| Formula | Space group | Theory | Magnetization M [μB/atom] |
|---|---|---|---|
| Zr3Nb3O (zirconium niobium oxide) | Fd-3m | DFT-r2SCAN | 0.00 |
| As1 Mg1 P1 Sn1 | R3m | DFT-r2SCAN | 0.00 |
| Sc2ZrN3 (scandium zirconium nitride) | Immm | r²SCAN+rVV10 | 0.00 |
| Sr21La6O26 (strontium lanthanum oxide) | Immm | DFT-r2SCAN | 0.00 |
| BeAlAsTe | P3m1 | DFT-r2SCAN | 0.00 |
| intermetallic KZr2Ni2Bi3 | P-3m1 | DFT-r2SCAN | 0.00 |
| Ti3Ta3C4N2 | P-3m1 | DFT-r2SCAN | 0.00 |
| Al1 Ca1 Cd1 K1 S4 | Pc | DFT-r2SCAN | 0.00 |